Computed values

| formula | symmetry | system | theory | remark | result |
|---|---|---|---|---|---|
| Ti3Ge | Pm-3n | - | PET-MAD-S 1.6 (machine-learned potential) | - | volume 15.8 Å³/atom |
| HfSn2 | Cmcm | - | rMS-RPBEl | doubtful: it includes the strain energy of another functional's geometry | energy of formation -0.29 eV/atom |
| Ru2BC | P-6m2 | superlattice period 4 + 4 | MACE-MPA-0 (machine-learned potential) | - | energy of formation 0.10 eV/atom |
| Ca2MoWO8 | I-4 | 1 + 1 superlattice | DFT-PBEsol | - | volume 12.8 Å³/atom |
| Li2Cd2Ag | P4/m | superlattice period 1 + 1 | rSCAN | - | computed band gap 0.00 eV |
| Ni4Si | Cmmm | - | DFT-PBEsol | - | density of states within about 0.4 eV of the Fermi level 1.086 states/eV per atom |
| TaTiCo2Pt2Al2 | P2/m | 2 + 2 superlattice | DFT-r2SCAN | - | volume 14.0 Å³/atom |
| CaRhGeN | P4/nmm | - | DFT-HSE06 | - | computed band gap 0.00 eV |
| ZrPdPtSi2 | I-4m2 | - | DFT-r2SCAN | - | lattice constant a 3.977 Å; lattice constant c 10.09 Å; density 9.342 g/cm³; mean distance to the nearest neighbour 2.484 Å; mean distance from Si to its 5 nearest neighbours 2.394 Å |
| NbPd2Al | P63/mmc | - | TPSS | doubtful: it includes the strain energy of another functional's geometry | energy of formation -0.44 eV/atom |
| AgCu2 | Cmcm | - | optB88-vdW | - | density of states within about 0.4 eV of the Fermi level 0.295 states/eV per atom |
| Ag2AlGaO4 | P-3m1 | 1 + 1 superlattice | MACE-MPA-0 (machine-learned potential) | - | shear modulus (Hill average) 61.74 GPa; Young's modulus (Hill average) 162.6 GPa; highest zone-centre vibration of the computed cell 656.5 cm⁻¹; Poisson's ratio (Hill average) 0.317; longitudinal speed of sound in a polycrystal 5.948 km/s; transverse speed of sound in a polycrystal 3.081 km/s |
| In2H2SeS | P1 | superlattice period 1 + 1 | rev-vdW-DF2 | - | mean electron mass 0.27 m_e |
| Nb2GaC | R3m | - | DFT-r2SCAN | - | density of states within about 0.4 eV of the Fermi level 0.346 states/eV per atom |
| ordered Hf0.5Ti0.5W2N | P4mm | superlattice period 1 + 1 | HSEsol | - | volume 13.1 Å³/atom |
| Hg5ZnSe2Te4 | P3m1 | - | SCAN | doubtful: it includes the strain energy of another functional's geometry | energy of formation -0.22 eV/atom |